{"compound": "Al1 Pd1 Pt2", "space_group": "P4/mmm", "method": "r2SCAN meta-GGA", "enthalpy of formation [eV per atom]": -0.7}